DFT results

Crystal & Symmetry & Case & Functional & Remark & Result \\
\hline
Au$_{5}$Zn$_{2}$Al$_{2}$ & C2/m & (0 1 0) surface plane, slab thickness = 6.5 Å & DFT (PBEsol) & - & DOS within ~0.2 eV of E$_{F}$ 0.332 states/eV per atom \\
YScO$_{4}$ & Cm & (0 1 0) surface plane, slab thickness = 5.3 Å & HISS & - & calculated direct band gap 4.325 eV \\
RhAg2Cl6 & R-3, #148 & free-standing 2D crystal, 1 monolayer & rVV10 & - & DOS within ~0.2 eV of E$_{F}$ 1.391 states/eV per atom \\
Ra$_{2}$YOsO$_{6}$ & I4/mmm & neutral yttrium antisite on the osmium site, 40-site supercell, all Δμ = 0 relative to the elemental phases & r2SCAN+rVV10 & not the ground state & E$_{form}$ -3.0 eV \\
Mg6IrPd2 & P-3m1 & neutral Mg vacancy (next to 3 Ir, 7 Mg and 4 Pd), 36-atom cell & DFT (PBEsol) & - & DOS within ~0.4 eV of E$_{F}$ 0.357 states/eV per atom \\
DyAgPb & P6$_{3}$mc & - & DFT (r2SCAN) & - & magnetic moment per atom 1.6 μ_B/atom \\
La$_{8}$SiGe$_{5}$ & I$\bar{4}$ & neutral lanthanum self-interstitial, 28-atom simulation cell & DFT (r2SCAN) & - & largest displacement of a host atom 0.394 angstrom \\
CaCu$_{6}$As$_{2}$ & P4/mmm & - & DFT (r2SCAN) & - & a-axis length 3.928 angstrom; unit cell dimension c 8.829 angstrom \\
Hf$_{2}$TiSe$_{2}$Te$_{4}$ & C2/m & - & DFT (LDA) & doubtful: it includes the strain energy of another functional's geometry & E$_{f}$ -0.9 eV/atom \\
GdMnSi & P4/nmm & antimony replacing silicon, substitution level 1/8 & DFT (r2SCAN) & - & substitutional energy -1.0 eV \\
MnFe$_{14}$Ga & Cmmm & - & DFT (r2SCAN) & - & a-axis length 5.783 angstrom; cell length b 8.177 angstrom; unit cell dimension c 8.111 angstrom \\
Hf$_{5}$TaC$_{2}$ & P3m1 & - & DFT (r2SCAN) & - & a-axis length 3.205 angstrom; unit cell dimension c 15.58 angstrom \\
Si$_{2}$Ge$_{3}$C$_{3}$ & Cm & - & PET-OMAD-S+D3(BJ) (machine-learned potential) & - & VRH shear modulus G 110.8 GPa; Hill-averaged Young's modulus 267.6 GPa; ΔH$_{mix}$ relative to Si$_{5}$C$_{3}$ (I$\bar{4}$2m) and Ge$_{5}$C$_{3}$ (I$\bar{4}$2m) 56.66 meV/atom; polycrystalline Poisson's ratio ν (Hill average) 0.208; calculated Vickers hardness (empirical relation) 16.73 GPa; speed of sound (longitudinal, polycrystalline) 7.875 km s⁻¹ \\
Cu$_{3}$In & P6$_{3}$/mmc & (0001) surface plane, slab thickness = 4.3 Å & MS-PBEl & doubtful: it includes the strain energy of another functional's geometry & surface energy σ 1.0 J/m^2 \\
Al$_{3}$AsSb$_{2}$ & I$\bar{4}$m2 & (1 0 0) surface plane, slab thickness = 8.5 Å & HISS & doubtful: it includes the strain energy of another functional's geometry & surface energy σ 0.7 J/m^2 \\
La$_{2}$CoAg & P2$_{1}$/m & (1 1 0) surface plane, slab thickness = 10.3 Å & DFT (r2SCAN) & - & DOS within ~0.2 eV of E$_{F}$ 0.730 states/eV per atom \\
Sc$_{2}$CoGa & P4/mmm & rhodium replacing cobalt, substitution level 1/8 & DFT (r2SCAN) & - & a-axis length 3.252 angstrom; unit cell dimension c 6.550 angstrom; average distance from the dopant site to its 8 nearest neighbors 2.774 angstrom; per-atom volume change ΔV/V$_{0}$ 0.352 % \\
Ga6N3P2As & Pm & neutral N vacancy (site 3 of 3), 24-atom cell, from the pure elements & PET-OMAD-S (machine-learned potential) & - & E$_{form}$ 2.0 eV \\
MgMnAu$_{2}$ & P4/mmm & rhenium replacing manganese, substitution level 1/8 & PBEsol+DMFT & - & maximum long-time d-shell magnetic moment in the paramagnetic phase 3.774 μ_B; max. d-shell μ$_{inst}$ 3.868 μ_B \\
Y$_{3}$ZnGa$_{2}$ & P$\bar{3}$m1 & neutral yttrium antisite on the zinc site, 36-atom simulation cell & DFT (PBEsol) & - & DOS within ~0.4 eV of E$_{F}$ 0.731 states/eV per atom \\
ScSbO$_{4}$ & P2$_{1}$/c & (0 0 1) surface plane, slab thickness = 5.3 Å & SCAN+rVV10 & - & electron affinity χ 4.5 eV \\
Hg$_{3}$STe$_{2}$ & Cmc2$_{1}$ & (1 0 0) surface plane, slab thickness = 13.4 Å & SG4 & - & electron affinity χ 4.5 eV \\
Hf$_{6}$VBi$_{2}$ & P31m & phosphorus replacing bismuth, substitution level 1/6 & r2SCAN+SOC & - & DOS within ~0.4 eV of E$_{F}$ 0.728 states/eV per atom \\
Li2O & P42/mnm & (101) surface, 10.0 Å film & sX-LDA & doubtful: it includes the strain energy of another functional's geometry & surface energy σ 1.0 J/m^2 \\
Zr3Co & Cmcm & - & DFT (r2SCAN) & - & DOS within ~0.4 eV of E$_{F}$ 1.139 states/eV per atom \\
Pb$_{2}$HgS$_{3}$ & C2/m & (0 0 1) surface plane, slab thickness = 12.0 Å & PET-OMat-S (machine-learned potential) & - & surface energy σ 0.1 J/m^2 \\
Cu2ZrF8 & I422 & (101) surface, 9.4 Å film & r2SCAN+D3(BJ)-ATM & - & electron affinity χ 6.9 eV \\
HfTi$_{5}$Nb$_{2}$N$_{8}$ & I4/mmm & neutral nitrogen self-interstitial, 32-site supercell, all Δμ = 0 relative to the elemental phases & WC & doubtful: it includes the strain energy of another functional's geometry & E$_{form}$ 2.8 eV \\
Mg$_{2}$Pd$_{3}$Sn$_{3}$ & P6$_{3}$/mcm & - & AM05 & - & DOS within ~0.4 eV of E$_{F}$ 0.339 states/eV per atom \\
Ni$_{3}$GeS$_{2}$Se$_{2}$ & C2 & copper replacing nickel (site 2 of 2), substitution level 1/12 & SevenNet-0 (machine-learned potential) & - & substitutional energy 0.1 eV \\
AuAg$_{12}$Sn$_{3}$ & Amm2 & zinc replacing tin (site 1 of 2), substitution level 1/6 & DFT (PBEsol) & - & substitutional energy 0.1 eV \\
MgCd4HgS6 & Cm & neutral S vacancy (site 2 of 6), 36-atom cell & PBEsol0 & - & calculated maximum bandgap in the neighbourhood of the Fermi energy 2.683 eV; calculated electronic gap between occupied and empty levels 2.683 eV \\